Calculated properties

Tl₂Sb₂O₉P₂ (P2₁/c) / r²SCAN / ΔEf: -1.82 eV atom⁻¹
Ni₂NaK₃O₄ (C2/m) / r2SCAN+U / ΔEf: -1.26 eV atom⁻¹
NbDy₂LiO₆ (R3) / HSEsol / ΔEf: -3.25 eV atom⁻¹
Be₃CdTe₄ (P4̄m2) / r²SCAN / ΔEf: -0.45 eV atom⁻¹